Computed values

GW (G₀W₀@r2SCAN) predicts that β-NaGaO2 (start: r²SCAN) has a computed bandgap of 5.8 eV.

DFT-r2SCAN gives a (20-1)-oriented surface of Ti4TaV [C2/m] a surface formation energy of 2.0 J/m2.

r2SCAN+U+rVV10 predicts that TbFeO3 [Pnma] has a mh* along the lightest direction of 2.16 m₀, a largest principal effective mass of holes of 2.85 m₀, a splitting between the spin-up and spin-down valence band maxima of 0.00 eV and a separation ΔE between the top valence band and the next lower band at the hole band edge of 0.06 eV.

DFT-r2SCAN predicts that Cs2V4O9 [I-42d] has a net spin moment of 0.0 μ_B/atom.

DFT-r2SCAN predicts that a (41-50)-oriented surface of Sr2Pd12Ga7 [P-6] (remark: perhaps lowered by a distortion) has a surface formation energy of 1.2 J/m2.

DFT-r2SCAN predicts that a (11-2)-oriented surface of Ca4SiN4 [P2_1/c] has a surface formation energy of 1.1 J/m2.

DFT-r2SCAN predicts that bilayer Ruddlesden–Popper La3Ni2O7 [Cmcm] has a computed minimum vertical gap between the valence and conduction bands of 0.47 eV and a computed Eg (with SOC) of 0.42 eV.

DFT-HSE06 predicts that Bi2SnSe4 [R-3m] (remark: without spin-orbit coupling) has a computed bandgap of 0.6 eV.

DFT-r2SCAN predicts that Al35GeAs36 [P-3m1] has a bulk elastic modulus of 92 GPa.

r2SCAN+rVV10 gives Sr6Sb3O2 [I4/mmm] a bulk elastic modulus of 45 GPa.

r2SCAN+rVV10 predicts that CdInAsTe [R3m] has a ΔHf of -0.4 eV/atom.

DFT-r2SCAN predicts that MgRh7 [Fm-3m] has a bulk elastic modulus of 242 GPa.

DFT-HSE06 predicts that ScIn3S6 [R3] has a computed minimum vertical gap between the valence and conduction bands of 2.49 eV, a computed Eg (with SOC) of 2.34 eV, a theoretical density of 4.41 g/cm³ and a formation energy with respect to competing phases of 47 meV/atom.

r2SCAN+rVV10 gives Bi3AsSe3 [P2_1/m] a net spin moment of 0.0 μ_B/atom.

r2SCAN+rVV10 predicts that Sr3Al2O6 [R-3c] has a net spin moment of 0.0 μ_B/atom.

RPBE predicts that the (011) surface of Sc2CoCuSn2 [Pmc21] has a RPBE adsorption energy of C of 1.12 eV.

DD-RSH-CAM with spin-orbit coupling gives Ca2GeO4 [Pnma] a computed bandgap difference (lowest direct − fundamental, DD-RSH-CAM) of 0.07 eV.

r2SCAN+rVV10 gives SnTe5 [P2/m] a theoretical density of 6.51 g/cm³, a formation energy with respect to competing phases of 42 meV/atom, an E_coh of 2.72 eV/atom and a density of states at the Fermi level of 0.40 per eV per atom.

r2SCAN+rVV10 predicts that the (011) surface of BaYCuSe3 [Cmcm] has a surface formation energy of 0.7 J/m2.

r2SCAN+rVV10 predicts that Pb2Mn3O8 [C2/m] has a net spin moment of 0.0 μ_B/atom.

DFT-r2SCAN predicts that the (310) surface of AuPN2 [I-42d] has a surface formation energy of 0.8 J/m2.

DFT-r2SCAN predicts that Pb2HgO2(SO4) [P-1] has a theoretical density of 7.40 g/cm³, a formation energy with respect to competing phases of -10 meV/atom and an E_coh of 3.92 eV/atom.

DFT-r2SCAN gives a (111)-oriented surface of Bi31CrO32Se16 [Cmm2] a surface formation energy of 0.5 J/m2.

B3LYP gives NaCd11(CN2)12 [C2/m] a theoretical density of 4.36 g/cm³ and a formation energy with respect to competing phases of 116 meV/atom.

DFT-r2SCAN gives an isolated S impurity in delta′-NbN an E_sol(S_N) of 1.26 eV, a heat of solution of sulfur on the nitrogen sublattice at the solubility limit of 3.14 eV and a ΔV per S-for-N substitution of 10.2 Å^3.

DD-RSH-CAM with spin-orbit coupling gives BaBi2O4 [C2/m] a computed bandgap difference (lowest direct − fundamental, DD-RSH-CAM) of 0.09 eV.

DFT-HSE06 predicts that Mg2VN3 [Cmc2_1] has a computed bandgap of 3.0 eV.

RPBE gives a (01-12)-oriented surface of Pr2NiIr3 [R-3m] a CO adsorption energy using the revised PBE functional of Hammer, Hansen and Nørskov of -2.89 eV.

DFT-r2SCAN gives La4RuSi5O18 [P1] a theoretical density of 4.54 g/cm³, a formation energy with respect to competing phases of 130 meV/atom and an E_coh of 6.51 eV/atom.

DFT-r2SCAN predicts that Y3TlN [Pm-3m] has a theoretical density of 7.26 g/cm³, a formation energy with respect to competing phases of -74 meV/atom, an E_coh of 4.96 eV/atom and a density of states at the Fermi level of 0.39 per eV per atom.

r2SCAN+rVV10 gives Ca3WO6 [R-3] an energy separation to the next conduction band at the CBM of 0.23 eV, a minimum energy spacing between the highest and second-highest valence bands near the band edge of 0.01 eV, a mh* along the lightest direction of 4.66 m₀, a largest principal effective mass of holes of 6.47 m₀, a splitting between the spin-up and spin-down valence band maxima of 0.00 eV and a separation ΔE between the top valence band and the next lower band at the hole band edge of 0.15 eV.

DFT-HSE06 gives MgCdZn2S4 [I-4] a computed minimum vertical gap between the valence and conduction bands of 3.27 eV.